Simulation summary

(OH + H)/Si(100)-(2×1) (one pair per dimer, all OH on one side of the row), F atom (in F2S, which has no bond to the surface; bonded to S; one of 2 alike) of reacted SF4 (split into F2S (with no bond to the surface) and 2 × F (on Si)), surface coverage 0.85 nm⁻²; r²SCAN+rVV10 (remark: the surface is metastable, as it has a lower form; other products may be lower); d_F-S: 1.60 Å; vertical position with respect to the top non-H surface atom prior to adsorption: 3.3 Å
amorphous multicomponent oxide with In, Ga and Zn cations in a mole ratio of 2:1:2, In atom (bonded to 4 O; 3.79 Å from the defect) at interstitial H (charge -1; as H on metal; nearest metals Zn at 1.6 Å, In at 2.1 Å, In at 2.6 Å, In at 3.0 Å and In at 3.4 Å); DFT-r2SCAN (remark: such values missed their lab check, which had only other elements; a learned potential made the glass; usually not the lowest form at this charge); ¹¹⁵In NMR quadrupolar coupling parameter C_Q: 212 MHz; EFG asymmetry parameter η: 0.82
Al (space group Fm-3m), vacancy-mediated Ru diffusion, substitutional on the Al site, paired with V_Al; DFT-r2SCAN (remark: not checked against measurements); Em (3D): 2.12 eV; highest saddle-point energy for solute jumps, relative to the most stable solute–vacancy pair: 2.12 eV; impurity–vacancy binding energy (positive if attractive): -0.01 eV
non-crystalline HfO2 carrying 6.7 fluorine atoms per nm² of surface, surface O atom (bonded to 2 Hf, and to Si of the adsorbate; 2.3 Å below the adsorbate-free surface's top heavy atom) beside reacted SiCl4 (split into Cl3Si (on O) and Cl (on Hf)), surface coverage 0.84 nm⁻²; r²SCAN ΔSCF on r²SCAN+rVV10 geometries (remark: its lab check passed, but had no case like this; one small patch, and a learned potential made the glass; the surface is metastable, as it has a lower form; other products may be lower); O 1s core-level binding energy (CLBE, from the surface's pre-adsorption vacuum level, aligned to one measured peak): 537.62 eV; ΔBE(O 1s) vs. the substrate peak: 1.99 eV; O 1s core-level shift excluding final-state screening, relative to the same line of the substrate: 1.48 eV; O 1s core-level shift from the substrate line (final-state part only): 0.51 eV
a-SiO2 terminated by OH at an areal density of 4.1 nm⁻², band of the antisymmetric Si-O stretch of O bonded to two Si (one mode per cell) at the reacting site after the step O-H* + SiH3(NiPr2) → O-SiH3* + HNiPr2, A_cell = 1.5 nm²; DFT-PBEsol (remark: such values missed their lab check in r2SCAN+rVV10; one small patch, and a learned potential made the glass; the product may have lower forms); harmonic wavenumber: 1101 cm⁻¹
cubic Y2O3, Al_Y–Ge_Y complex, charge -1, on the Y site with 6 O at 2.25 to 2.33 Å and the Y site with 6 O at 2.28 Å, atom: Ge with 3 O at 1.90 to 2.04 Å, part of the defect; PBEsol ΔSCF on r²SCAN geometries (remark: such values missed their lab check); Ge 2p core-level shift with respect to Ge_Y in the +1 charge state: -1.83 eV
oxygen vacancy with an added fluorine atom near the interface of orthorhombic Hf0.5Zr0.5O2(100) deposited on amorphous Al2O3, 0.7 Å deep in a-Al2O3, measured from interface 1; DFT-r2SCAN (remark: one site in one model; shallow levels aren't counted); stable charge across the gap of orthorhombic Hf0.5Zr0.5O2: 1 e
atomic B adsorbate on the Rh(100) slab, 1.7 B/nm², most stable site; rev-vdW-DF2; maximum relaxation distance of any host atom: 0.14 Å; lattice distortion energy of the host: 0.31 eV
isolated Ti adatom on Co(0001) under 3% biaxial tensile strain; r²SCAN+rVV10 (remark: this method missed its lab check on metal adatoms); energy change on adsorbing an isolated atom on the surface (negative if bound): -4.915 eV
N/H anion-site codoped P21/c monoclinic HfO2 at 1.56% and 1.56% of anion sites respectively, Hf32O62NH periodic cell, no epitaxial constraint, relaxed lattice; DFT-r2SCAN; orientationally averaged static dielectric constant, clamped cell: 17.6; lowest eigenvalue of the clamped static dielectric tensor: 14.8; ε2^S (static, ε1^S ≤ ε2^S ≤ ε3^S, principal values): 18.3; greatest principal value of the static relative permittivity tensor at zero strain change: 19.6
bare C54-TiSi2(001), N atom (in C8H24N4Ta; bonded to 2 C and Ta; N-C 1.44 to 1.45 Å, N-Ta 2.03 Å) of reacted Ta(NMe2)5 (split into C8H24N4Ta (on Si and Ti) and C2H6N (on Ti)), coverage 0.64 per nm²; RPBE ΔSCF on r²SCAN+rVV10 geometries (remark: not checked against measurements; the thin slab distorts; the surface is metastable, as it has a lower form; other products may be lower); core-level N 1s binding-energy shift (relative to N bonded to 2 C and Ta in gaseous Ta(NMe2)5, a mean over 5 such atoms, after adding the adsorbate-free surface's work function): -1.10 eV
amorphous In-Ga mixed oxide with a molar In-to-Ga ratio of 3:1, O atom (bonded to 4 In; 3.10 Å from the defect) at an O vacancy (charge +2; the missing O was bonded to 3 In; nearest metals In at 2.2 Å, In at 2.3 Å, In at 2.4 Å, Ga at 3.6 Å and Ga at 3.8 Å); DFT-r2SCAN (remark: such values missed their lab check; a learned potential made the glass; includes a lasting rearrangement of the glass); ¹⁷O quadrupolar coupling constant C_Q: -0.94 MHz; EFG asymmetry parameter η: 0.11
substitutionally doped 2H-MoTe2 (P63/mmc, F on Te, site fraction 6.25%, N_F = 1.6×10²¹ cm⁻³), bulk vdW solid, neutral dopant array, undoped-host lattice parameters from r2SCAN+rVV10, site point group 3m, SOC off; r²SCAN on r²SCAN+rVV10 geometries (remark: not checked against measurements; another form is close in energy, and other methods may prefer it); E_K − Ec in the undoped host: 0.139 eV; K valley depth below the valence band maximum (undoped host): 0.071 eV
wurtzite AlN (space group P6_3mc), Ga_Al–Y_Al complex, charge +1, spin 1/2, about C1 symmetry, nucleus: Y with 5 N at 2.14 to 2.85 Å, part of the defect, 2.2 Å from the atom with the most spin; DD-PBE0 on HSE06 geometries; site spin magnetisation (Voronoi-cell integration): 0.053 electrons
NiAl3 (space group Pnma), cementite-type structure, axes c < a < b, in shear on (010) along [001], other stresses relaxed; DFT-r2SCAN; strain energy at 1.4% shear strain: 0.8 meV per atom; strain energy at 3.5% shear strain: 5.0 meV per atom; strain energy at 7% shear strain: 19.3 meV per atom; strain energy at 10.5% shear strain: 41.2 meV per atom; strain energy at 14% shear strain: 67.9 meV per atom; strain energy at 15.8% shear strain: 82.4 meV per atom
aqueous conversion of [WO2(C2H3O2)(OH)(H2O)2] (distorted octahedral, singlet, ligand bound by 1 carboxyl O) to [WO2(C2H3O2)(OH)(H2O)] (octahedral, singlet, ligand bound by 2 carboxyl O), balanced by liquid water; ligand, in any protonation state: acetate; ωB97M-V/SMD//B3LYP-D4 with no outer waters (remark: not checked against measurements); ΔG⦵ at 25 °C: -6.4 kJ/mol
gas-phase conversion of ReCl5 to Re(OOH)Cl4 via protonolysis by H2O2 with release of HCl; transition-state theory with Eckart tunneling on ωB97M-V//ωB97X-D3(BJ) (remark: this method missed its lab check on rates; strong spin-orbit coupling is left out); log₁₀[k∞(100 °C)/(cm³ molec⁻¹ s⁻¹)]: -16.5; log₁₀[k∞(200 °C)/(cm³ molec⁻¹ s⁻¹)]: -16.0; log₁₀[k∞(300 °C)/(cm³ molec⁻¹ s⁻¹)]: -15.7; log₁₀[k∞(400 °C)/(cm³ molec⁻¹ s⁻¹)]: -15.4
reaction Sc(cyclo[C(CH2)CHCHCHCH])(MeCp)2* → Sc(MeCp)2* + cyclo[C(CH2)CHCHCHCH]* on Al/Sc-terminated Al3Sc(111); rev-vdW-DF2 (remark: the surface itself rearranges); dTS(Sc-C), breaking bond: 4.06 Å; imaginary frequency of the transition state (magnitude, rigid slab): 35 cm⁻¹; net adsorbate charge at the transition state from Bader analysis: -1.20 e; zero-point vibrational energy correction to the forward reaction barrier: -0.01 eV
reaction Cu(dmap)2* → Cu(CH3N(CH3)CH2C(CH3)O)(dmap)* + H* on Al/Cu-terminated η2-CuAl(001) (axes b < c < a), dmap: 1-dimethylamino-2-propoxide; rev-vdW-DF2 (remark: this method missed its lab check; it probably has a faster way to split); activation energy from the adsorbed reactant: 1.88 eV; energy of the activated complex relative to the reactant in the gas phase: -3.13 eV
MFM capacitor of tetragonal (P4mm) PbZr0.5Ti0.5O3 (001) with its Ni-terminated NiAl(001) top and bottom electrodes shorted, 17 cation planes thick, ending in PbO, ordered alloy, CsCl-type NiAl strained to fit the film, abrupt single-domain model; PBEsol on r²SCAN+rVV10 geometries (remark: the same calculation in HSE06 missed its lab check); electron Schottky barrier height with polarization pointing away from the interface: 1.27 eV; Φn (P pointing toward the interface): 0.59 eV; depth of the valence-band maximum below the electrode Fermi level (P away from the interface): 1.13 eV; hole injection barrier at the electrode to which the polarization points: 1.81 eV
HfSiO4 (space group I41/amd), Y on Hf's site next to interstitial H, charge +1, spin 1/2, about C1 symmetry, nucleus: O with 1 Si at 1.60 Å and 2 Hf at 2.12 to 2.26 Å, 2.63 Å from the atom with the most spin; r²SCAN on HSE06 geometries; site spin magnetisation (Voronoi-cell integration): 0.053 electrons
N at the fcc Cu Σ27 (115) symmetric tilt boundary about [1-10], solute concentration per unit boundary area: 1.0 nm⁻²; DFT-PBEsol (remark: the same calculation in r2SCAN missed its lab check; may depend on the cell's size); solute segregation energy from its most stable site in bulk Cu to the most favourable segregation site (negative for exothermic segregation): -0.62 eV
borophosphosilicate glass with three B and two P to 14 Si (modelled as Si28B6P4O75), reaction B-O + H2S → B-SH + H-O of one molecule with one B-O bond, at one 1.35 Å bond picked as typical, with the attacked B bonded to 3 O, and the leaving O to 1 B and 1 Si at an angle of 142° to the bond; rev-vdW-DF2 on r²SCAN+rVV10 geometries (remark: not checked against measurements; the glass is a bond-switching model); initial-state energy (molecule next to the bond) referenced to the free gas and the bare glass: -0.07 eV
Ge(111), with one H on each top Ge atom, after adsorbing 0.8 HCl per nm², removal of one surface atom as GeCl(g), 1.25 nm² cell; HSE06//r²SCAN+rVV10 (remark: not checked against measurements; a rebuilt layer, which a real surface needn't reach; an upper bound); lowest-energy removal cost among the sites examined, any ligands taken off the surface: 5.00 eV